First-principles data

an SnS-type monolayer of SnSe, at +4% biaxial strain, in a form that is relaxed from a start with the two planes slid opposite ways, and the metals close together between the chalcogens, on the polar form's lattice
functional: r²SCAN+rVV10
remark: not checked against measurements
total energy minus that of the polar form: 172.12 meV per 4-atom cell

an SnS-type monolayer of PbGeSSe (Ge and Se above, Pb and S below), in a form with no polar shift, on the polar form's lattice
functional: r²SCAN+rVV10
remark: not checked against measurements
total energy minus that of the polar form: 120.42 meV per 4-atom cell

single-layer SiTe with the SnS-type structure, zigzag-polarized form, at the polar phase's lattice
functional: r²SCAN+rVV10
remark: not checked against measurements; the gap closes away from the polar form, so it's sensitive to the k-mesh; the gap closes, so it's sensitive to the k-mesh
total energy minus that of the polar form: 105.81 meV per 4-atom cell